- Ga1 In1 O4 Zn1 (P2/m), complex of a substitutional aluminum impurity at the gallium site and the fluorine interstitial, Ga and Zn ordered in rows, charge +2, spin 3/2, about C1 symmetry, nucleus: In with 6 O at 2.13 to 2.27 Å, 3.31 Å from the atom with the most spin: r2SCAN on HSE06 geometries (remark: the sign means little, as η is near 1) ¹¹⁵In nuclear quadrupole coupling constant -140 MHz
- c-In2O3, indium vacancy, charge -2, spin 1/2, on the In site with 6 O at a mean 2.19 Å, about C1 symmetry, nucleus: In with 6 O at 2.15 to 2.20 Å, 2.2 Å from the atom with the most spin: PBEsol on HSE06 geometries (remark: this charge is never the stable one) ¹¹⁵In nuclear quadrupole coupling constant 164 MHz, N↑ − N↓ in the atom's Voronoi cell -0.004 electrons